At the DFT (r2SCAN) level, CuReO4 in I-4 shows an atomic volume of 22.7 Å³/atom. According to DFT (PBE), TaIr2Zn in Fm-3m has a ΔE$_f$ of -0.42 eV/atom. According to DFT (r2SCAN), LiFe2Cr3O8 in R-3m has a computed band gap E$_g$ of 1.20 eV. According to r2SCAN+U, Mn$_2$MoF$_7$ in P$\bar{1}$, #2 has a computed band gap E$_g$ of 3.77 eV. According to r2SCAN+U+rVV10, Tl$_3$CrCl$_5$ in C2/c, #15 has a magnetization M of 0.00 μB/atom. At the DFT (PBE) level, HfOs$_2$ Laves phase shows a ΔE$_f$ of -0.38 eV/atom. According to DFT (r2SCAN), Mn$_2$PdBi$_2$ in P6$_3$mc, #186 has a ΔE$_f$ of -0.18 eV/atom. At the DFT (r2SCAN) level, Li2MnIn in Fm-3m shows a D$_{calc}$ of 4.58 g/cm³, an energy relative to competing phases of 115 meV/atom, an E$_{coh}$ of 2.35 eV/atom and an electronic DOS g(E$_F$) of 0.21 per eV per atom. At the a learned potential, harmonic, on a structure that the potential relaxed and DFT didn't level, Li$_2$AgAsSe$_4$ in I$\bar{4}$2m, #121 shows a minimum optical mode frequency at Γ from a machine-learning force field (MLFF, imaginary modes negative) of 28 cm⁻¹, a MLIP highest zone-center phonon frequency without the non-analytical correction of 394 cm⁻¹, a MLIP-predicted frequency of the softest cell-doubling mode (negative for an unstable mode) of 26 cm⁻¹, a wavenumber of the largest imaginary mode from a machine-learned force field (written as negative, 0 if absent) of 0 cm⁻¹, a maximum phonon frequency (machine-learning potential) of 414 cm⁻¹ and an average vibrational frequency calculated with a machine-learned force field of 194 cm⁻¹. According to DFT (r2SCAN), Na2CrTe2 in Immm has a magnetization M of 0.00 μB/atom. According to PET-MAD, by classical dynamics at 300 K, LaPtAl in P2$_1$/m, #11 (temperature: 1200) has a coefficient of linear thermal expansion (CLTE) at 300 K from MD simulations using a universal machine-learning potential of 14.7 ppm/°C. At the DFT (r2SCAN) level, PaN in P63/mmc shows a D$_{calc}$ of 13.29 g/cm³, an energy relative to competing phases of 158 meV/atom, an E$_{coh}$ of 7.21 eV/atom and an electronic DOS g(E$_F$) of 0.51 per eV per atom. At the DFT (r2SCAN) level, Ti$_3$Nb$_6$Se in Cmcm, #63 shows a magnetization M of 0.00 μB/atom. According to r2SCAN+D4, N$_2$S$_6$O$_4$ in P1, #1 has an E$_{latt}$ of 164.8 kJ/mol. According to DFT (r2SCAN), NaRh2H6 in P-6m2 (remark: the magnetic order is undecided) has a largest local moment of 0.18 Bohr magnetons, a volume magnetization μ$_{0M}$ of 0.05 T, an abs(P(E$_F$)) of 50 % and an energy change from FM to the most stable non-FM ordering of 1 meV per magnetic atom. At the r2SCANh level, wurtzite-stannite Cu$_2$MgSiS$_4$ shows a ΔE$_f$ of -0.89 eV/atom.